Computed values

According to MACE-MPA-0 (machine-learned potential), Cs₂CN₂ [C2/m, monoclinic] has a formation energy of -0.51 eV per atom.
According to DFT (PBEsol), ZrRuNiGa [F-43m, cubic] has a formation energy of -0.50 eV per atom.